Computed values

1. TiPtSi (P63mc): PET-OMat-S (machine-learned potential) (remark: without LO-TO splitting) highest Γ-point phonon frequency 331 cm-1
2. MgCd5S4Se2 (Cm): PBEsol (remark: without LO-TO splitting) highest Γ-point phonon frequency 329 cm-1
3. Ba3InO (Pm-3m): LDA (remark: without LO-TO splitting) highest Γ-point phonon frequency 169 cm-1
4. HfZrSn2Se8 (I-4m2): MACE-MPA-0 (machine-learned potential) (remark: without LO-TO splitting) highest Γ-point phonon frequency 197 cm-1
5. Ba2AuP (R-3m): PET-MAD-S 1.6+D3(BJ) (machine-learned potential) (remark: without LO-TO splitting) highest Γ-point phonon frequency 195 cm-1
6. Ti2Se (P63/mmc), on the lattice of Ti2Te: HSE06 (remark: without LO-TO splitting) highest Γ-point phonon frequency 278 cm-1
7. BaIn2 (Imma): PBEsol (remark: without LO-TO splitting) highest Γ-point phonon frequency 141 cm-1
8. Mg2PbGeP4 (I-4), at the lattice parameters of Mg2PbGeAs4: r2SCAN (remark: without LO-TO splitting) highest Γ-point phonon frequency 322 cm-1
9. Ga2At3 (I4_1/amd), (110) biaxial strain, ε = -0.75%: LDA (remark: without LO-TO splitting) highest Γ-point phonon frequency 129 cm-1
10. Sn3HfO8 (Cmmm): PBEsol (remark: without LO-TO splitting) highest Γ-point phonon frequency 749 cm-1
11. Y4ZrNbZn6 (C2/m): PBEsol (remark: without LO-TO splitting) highest Γ-point phonon frequency 195 cm-1
12. K4H3F (I4/mmm), at 3 GPa: r²SCAN+D3(BJ) (remark: without LO-TO splitting) highest Γ-point phonon frequency 767 cm-1
13. Co4Ti3Fe (Im-3m), at the lattice parameters of Co4Mn3Fe: r2SCAN (remark: without LO-TO splitting) highest Γ-point phonon frequency 380 cm-1
14. TaZnGe2 (P4/nmm): HSE06 (remark: without LO-TO splitting) highest Γ-point phonon frequency 248 cm-1
15. SrRu3Ga2 (P6/mmm): PET-OMat-S (machine-learned potential) (remark: without LO-TO splitting) highest Γ-point phonon frequency 278 cm-1
16. Sc6YInO12 (R-3): PBEsol (remark: without LO-TO splitting) highest Γ-point phonon frequency 645 cm-1
17. HfSnSe2Te2 (C2/m), +2% (100) biaxial strain, out-of-plane dimension fixed: rVV10 (remark: without LO-TO splitting) highest Γ-point phonon frequency 172 cm-1
18. ZrSn2Te6 (R-3): LDA (remark: without LO-TO splitting) highest Γ-point phonon frequency 197 cm-1
19. TiPt2Ag (I4/mmm): HSEsol (remark: without LO-TO splitting) highest Γ-point phonon frequency 237 cm-1
20. HfNbN2 (P63/mmc): optPBE-vdW (remark: without LO-TO splitting) highest Γ-point phonon frequency 518 cm-1
21. Cs2HgSiSe4 (I-4), at the lattice parameters of Cs2HgGeSe4: r2SCAN (remark: without LO-TO splitting) highest Γ-point phonon frequency 389 cm-1
22. HgGa4As4S (R3m): PBEsol (remark: without LO-TO splitting) highest Γ-point phonon frequency 347 cm-1
23. CdZn3O4 (P-4m2): PBEsol (remark: without LO-TO splitting) highest Γ-point phonon frequency 521 cm-1
24. Zn6TeS4Se (Cm): Stillinger-Weber (force field) (remark: without LO-TO splitting) highest Γ-point phonon frequency 454 cm-1